DFT results

When interstitial fluorine in low-density amorphous InGaZnO₄ (5.53 g/cm³) (-1 charge state, F as fluoride coordinated to Ga (2.01 Å) and In (2.26 Å)) is calculated with r2SCAN (remark: a learned potential made the glass), the maximum harmonic wavenumber ν̃_max of the defect atoms, host held fixed is 357 cm-1 and the AIM charge q(F) of that atom is -0.81 e. We ran HSE06 ΔSCF on r²SCAN+rVV10 geometries on an Al atom (in C3H9AlNO; bonded to O and N, and to 3 N of the surface) of the adsorbed product of the step N-AlMe(OiPr)* + NH3 → N-Al(NH2)(OiPr)* + CH4 (earlier: AlMe2(OiPr) monomer binds at N-H and loses Me as CH4) on β-Si₃N₄(0001) (6.0 NH₂/nm², 6.0 NH/nm²) (adsorbed at a surface density of 0.67 × 10¹⁴ per cm²) (remark: its lab check passed, but had no case like this; its calibration, in a metal, may not carry over; the product may have lower forms) and found that its Al 2p3/2 core-electron binding energy (CEBE) from the adsorbate-free substrate's vacuum level on a scale anchored to one measured line is 77.41 eV. We ran r²SCAN + Boltzmann transport with a constant relaxation time on Pt₅InAs (P4/mmm, tetragonal) (r2SCAN-optimized geometry) (remark: this method missed its lab check on Hall coefficients for a constant mean free path; a component's sign depends on the scattering that is assumed) and found that its initial slope dρ_H/dB of the ordinary Hall resistivity for B ∥ a at 295 K (negative if electron-like) is 13.0 ×10⁻¹⁰ m³/C, its ordinary weak-field Hall coefficient at 295 K with the field along the c axis (negative for electron-like carriers) is 5.06 ×10⁻¹⁰ m³/C and its direction-averaged initial slope dρ_H/dB of the ordinary Hall resistivity at 295 K (negative if electron-like) is 10.4 ×10⁻¹⁰ m³/C. When CH3CH(O)CH2N(CH2)CH2 adsorbed on Ni-terminated δ-Ni2Si(100) (axes b < a < c) is calculated with rev-vdW-DF2, the net atoms-in-molecules (AIM) charge of the adsorbate is -0.82 e, the ΔWF on adsorption, 1.05 nm² per adsorbate is -1.09 eV and the highest unscaled harmonic adsorbate frequency ω_max is 3061 cm-1. When an O atom (bonded to 4 In; 3.70 Å from the defect) at an O vacancy holding one H (charge +1; as H on metal; the missing O was bonded to 4 In; nearest metals In at 2.0 Å, In at 2.1 Å, In at 2.4 Å, In at 2.4 Å and In at 3.7 Å) in In₂O₃ with an amorphous structure is calculated with r2SCAN (remark: such values missed their lab check; a learned potential made the glass), the C_Q (e²qQ/h) of ¹⁷O is 3.42 MHz and the quadrupolar asymmetry is 0.21. We ran r²SCAN+rVV10 on monoclinic (P21/c) ZrO2 with Te on 12.5% of the cation sites (stress-free, one quasi-random Zr28Te4O64 cell) (remark: not checked against measurements) and found that its min(apc, bpc, cpc) is 5.178 angstrom, its pseudocubic lattice parameter bpc, with apc ≤ bpc ≤ cpc is 5.222 angstrom and its max(apc, bpc, cpc) is 5.377 angstrom. We ran PBEsol at r²SCAN's lattice on the hydrogen–titanium complex (Hᵢ–Ti_Hf) in zircon-type hafnium(IV) silicate (charge +1, C1 symmetry, local vibrational mode: the highest of 4, mainly a stretch of O-H) and found that its ν_harm is 3097 cm-1. When the reaction [C4H10O3P]* + Ru(chd)(CO)3 → [C4H10O3P]Ru(chd)(CO)2* + CO (Ru(chd)(CO)3 = tricarbonyl(1,3-cyclohexadiene)ruthenium) at a full inhibitor layer of butylphosphonic acid (bound by BuPO3H2 + OH* → PC4H10O3* + H2O; 0.7 per nm²) on methyl-functionalized amorphous SiO₂ (model of SiOCH) with 2.8 Si-CH₃/nm² and 1.4 OH/nm² (1.45 nm² supercell) is calculated with rev-vdW-DF2//r²SCAN+rVV10 (remark: not checked against measurements; an unconfirmed saddle; one patch of a glass that a learned potential made; the slab may have a lower form), the transition-state energy relative to the separated reactants is 1.89 eV and the energy barrier with respect to the adsorbed state is 2.49 eV. When the aqueous cleavage of the Si-Si bond of Si(OH)-Si across the dimer of a nine-atom cage cut from Si(100) and capped with H (a cluster model of silicon) by HF (3 further explicit waters, etchant at 1 mol/L, associative path) is calculated with ωB97M-V/C-PCM//B3LYP-D4 (remark: this method missed its lab check; in ωB97M-V/SMD it lies below a neighboring minimum, so is no barrier from that side), the Gibbs energy change at 25 °C on going from the separated reactants to transition state 1 (Si-F formation accompanied by 2 H transfers) is 61.9 kJ mol⁻¹. We ran PBEsol on Nb,N-codoped polar orthorhombic HfO₂ (Pca2₁) with Nb on 6.25% of cation sites and N on 3.12% of anion sites (fully relaxed, one Hf₃₀Nb₂O₆₂N₂ SQS, uniform switching through the tetragonal P4_2/nmc structure) (remark: not checked against measurements; the tetragonal structure is distorted) and found that its ferroelectric switching barrier is 73.5 meV per formula unit, its energy difference between the reversed and initial states at fixed dopant positions is -3.0 meV per formula unit and its Ps along c (ΔP/2) is 54.1 μC cm⁻². We ran r²SCAN+rVV10 on the reaction Mg(C5H5)2(g) → MgC5H5* + C5H5* (dissociative adsorption; MgC5H5 goes to the N atom and C5H5 to the In atom) at two bonded surface atoms (bare In and bare N) on clean InN (101̄0) (1.61 nm² surface cell) and found that its difference in zero-point energy between the product and the separated reactants (product minus reactants) is -0.01 eV. When the reaction MoO2(NH3)Cl* → MoO2Cl* + NH3* on Mo/N-terminated β-Mo2N(001) is calculated with harmonic transition-state theory on r²SCAN+rVV10//rev-vdW-DF2 (remark: the same calculation in rev-vdW-DF2 missed its lab check on barriers; the program warned about an electronic state; DFT didn't follow the whole path), the log10 of the backward rate constant in site⁻¹ s⁻¹ at 300 °C and unit coverages is 10.8. When the product complex of the gas-phase reaction MoF6 + Si(OH)(NH2)3 → Mo(OSi(NH2)3)F5 + HF (singlet; second reactant: a molecular model of a silanol on nitride; surface modeled: silicon nitride) is calculated with ωB97X-D3(BJ), the entropy change from the isolated reactants at 298 K and 1 bar is -155.3 J/(mol K) and the Hirshfeld group charge Q of the atoms originating from the first reactant is -0.24 e. We ran B2GP-PLYP-D3(BJ)//ωB97X-D3(BJ) on the gas-phase dissociative ionization e⁻ + GeH2(AsH3) → GeH2⁺ (as loosely held pieces) + AsH3 + 2 e⁻ (remark: not checked against measurements) and found that its 0 K thermochemical threshold energy is 9.48 eV. When the ligand transfer F* + Hhfac → hfac* + HF, which hands hfac to the added Zr atom (originally bonded to 6 F) on β-phase ZrF₄(100) with a single added ZrF₄ unit (1.54 nm² surface cell) is calculated with ωB97M-V//r²SCAN+rVV10 (remark: not checked against measurements), the E_ads of the reactant prior to reaction (more negative = stronger binding) is -1.13 eV, the ΔE_rxn (separated reactants → separated products) is -0.59 eV and the energy of the adsorbed product state with respect to the separated reactants is -0.21 eV. When substitutional iridium in elemental rhodium is calculated with PBEsol (remark: this method missed its lab check), the principal value of the isotropic elastic dipole tensor, P (positive = expansive) is 0.9 eV. When the gas-phase reaction VCl3(OiPr) → VCl3 + OiPr is calculated with ωB97M-V//PBE0-D3(BJ) (remark: not checked against measurements; unsure, as CCSD(T) disagrees), the bond dissociation energy at 298 K (as an enthalpy) is 308.9 kJ mol⁻¹, the ΔG (298 K, 1 bar) is 255 kJ mol⁻¹, the ΔG (500 K, 1 bar) is 216 kJ mol⁻¹ and the ΔG (700 K, 1 bar) is 177 kJ mol⁻¹. We ran RPBE on r²SCAN geometries on ruthenium diffusing by the vacancy mechanism in tungsten hemicarbide (P3̄1m, trigonal) (substitutional on the W site, paired with V_W) (remark: the same calculation in r2SCAN missed its lab check) and found that its activation energy of diffusion at a fixed vacancy concentration is 2.57 eV. When H₃PO₄-mediated hydrolytic B-O cleavage of B(OH)₂-OSi(OH)₃ (a cluster representing borosilicate glass) in water (microsolvated by 3 extra waters, 1 mol/L etchant, associative route) is calculated with B3LYP-D4/C-PCM (remark: this method missed its lab check), the free energy rise between the two structures that determine the ωB97M-V barrier (25 °C) is 44.2 kJ mol⁻¹. We ran harmonic transition-state theory on optB88-vdW//rev-vdW-DF2 on the surface dissociation step PH₂* + * → PH* + H* on Al/Ni-terminated NiAl(110) (remark: the same calculation in rev-vdW-DF2 missed its lab check on barriers) and found that its log₁₀ of the forward rate constant kf (s⁻¹) at 200 °C is 10.9, its log₁₀ of the forward rate constant kf (s⁻¹) at 300 °C is 11.3, its log₁₀ of the forward rate constant kf (s⁻¹) at 400 °C is 11.6 and its log10 of the backward rate constant in site⁻¹ s⁻¹ at 300 °C and unit coverages is 6.3. When the reaction SiCl3F* → SiCl3* + F* on Ru/Si-terminated CsCl-type RuSi(110) is calculated with harmonic transition-state theory on RPBE//rev-vdW-DF2 (remark: the path may rise further; only an estimate, as no saddle converged; the reactant is unbound in this method, so this means little), the log₁₀ of the forward rate constant kf (s⁻¹) at 200 °C is -1.5, the log₁₀ of the forward rate constant kf (s⁻¹) at 300 °C is 0.9 and the log₁₀ of the forward rate constant kf (s⁻¹) at 400 °C is 2.6. We ran HSE06-D3(BJ)//r²SCAN+rVV10 on the reaction HexSH → C6H13S* + H* (by S-H scission; HexSH = hexanethiol) on amorphous Al2O3 with 7.2 OH per nm² (1.11 nm² cell) (remark: not checked against measurements; one patch of a glass that a learned potential made; the slab has a lower form) and found that its reaction energy from the separated reactants to the adsorbed products is -0.85 eV. When the SiO adsorbate on a Mo/Si-terminated (110) slab of tetragonal MoSi₂ is calculated with optB88-vdW//rev-vdW-DF2 (remark: the same calculation in rev-vdW-DF2 missed its lab check on binding energies), the free energy of adsorption with harmonic vibrational contributions at 200 °C and 10 Pa is -1.08 eV, the free energy of adsorption with harmonic vibrational contributions at 300 °C and 10 Pa is -0.82 eV and the free energy of adsorption with harmonic vibrational contributions at 400 °C and 10 Pa is -0.57 eV. When a slab model of the tetragonal HfO₂ (001) surface (P42/nmc, free-standing, 6 cation layers) (Miller indices referred to a 3.6 × 3.6 × 5.2 Å cell, NH substituted for O, 2 per 25 Å² surface cell on each side) is calculated with r²SCAN+rVV10 (remark: not checked against measurements; it may have no barrier to the lower form; sensitive to the arrangement of H; only metastable), the absolute vacuum-level difference between the two surfaces is 0.00 eV and the ΔIP vs. bare film (bulk VBM reference, mean of both surfaces) is -1.86 eV. When the gas-phase reaction W(NEtMe)6 → W(NHMe)(NEtMe)5 + C2H4 is calculated with ωB97M(2)//PBE0-D3(BJ) (remark: not checked against measurements), the enthalpy change of the reaction at 298 K is 72.6 kJ mol⁻¹. When the surface obtained from fluorinated wurtzite ZnO(0001) (bridging F density 5.6 nm⁻²) by substituting 2 F per O at a density of 0.9 O nm⁻² (1.08 nm² surface cell) is calculated with HSE06//r²SCAN+rVV10 (remark: a rebuilt layer, which a real surface needn't reach; the polar slab has an unscreened field), the shift of the vacuum level from the unmodified surface, relative to the potential deep in the slab is 0.23 eV. We ran RPBE//r²SCAN+rVV10 on the reaction pyridine → C5H4N* + H* (by C-H scission) on TiN(111) with a full monolayer of O at the next-layer N lattice sites and 1/3 ML H bonded to O (0.93 nm² supercell) (remark: r2SCAN+rVV10 missed its lab check on barriers; from a constrained structure, not a true saddle) and found that its energy barrier with respect to the adsorbed state is 3.97 eV and its transition-state energy relative to the separated reactants is 3.90 eV. We ran LAK on r²SCAN geometries on an In atom (with a share of the trapped electrons; neighbours O at 2.12, 2.18, 2.31 and 2.33 Å; nearest metal In at 3.03 Å; 3.92 Å from the defect) at interstitial H (charge -1; as a hydroxyl; nearest metals In at 2.6 Å, In at 2.6 Å, In at 2.8 Å, In at 2.9 Å and In at 3.0 Å) in amorphous multicomponent oxide with In, Ga and Zn cations in a mole ratio of 10:1:1 (remark: such values missed their lab check, which had only other elements; a learned potential made the glass; it may ionize in a larger cell; metals trap two of the electrons, and in HSE06 such forms are almost never as stable as charge +1; includes a lasting rearrangement of the glass) and found that its C_Q(¹¹⁵In) is 197 MHz and its quadrupolar asymmetry is 0.42. When a Zn atom (neighbours O at 1.84, 1.89 and 2.01 Å; nearest metal Zn at 2.82 Å; 2.4 Å from the defect) at an O vacancy (charge +1; the missing O was bonded to 1 In and 3 Zn; nearest metals In at 1.7 Å, Zn at 2.2 Å, Zn at 2.4 Å, Zn at 2.9 Å and Zn at 3.3 Å) in a-In-Zn-O (cation ratio In:Zn = 1:1) is calculated with r2SCAN (remark: not checked against measurements; a learned potential made the glass; it may ionize in a larger cell; the isotropic part lacks core polarization; this form is never the stable one in HSE06), the isotropic HFCC of ⁶⁷Zn is 8.2 MHz, the ⁶⁷Zn hyperfine principal value (smallest in magnitude) is 1.6 MHz, the principal value of A(⁶⁷Zn) with the second-largest magnitude is 6.6 MHz and the ⁶⁷Zn hyperfine tensor eigenvalue of greatest magnitude is 16.3 MHz. We ran B2GP-PLYP-D3(BJ)//ωB97X-D3(BJ) on the gas-phase dissociative electron attachment e⁻ + GaHI → GaI + H⁻ (remark: not checked against measurements) and found that its 0 K thermochemical threshold energy is 0.47 eV. When the etch step *RuCl3 + *Cl → RuCl4(g) (the Ru is an adatom, and takes Cl from the terrace) on (0001) surface of ruthenium carrying 6.0 Cl per nm² on the terrace (1.01 nm² surface cell) is calculated with r²SCAN+rVV10 (remark: not checked against measurements), the activation barrier is 0.00 eV and the reverse barrier from the adsorbed products is 0.48 eV. When the vapor-phase conversion of ScBr₃ and AlI₃ into ScBr₂I and AlBrI₂ by exchange of ligands is calculated with PW6B95-D3(BJ)//ωB97X-D3(BJ) (remark: not checked against measurements), the ΔH of reaction at 298 K is 3.2 kJ mol⁻¹.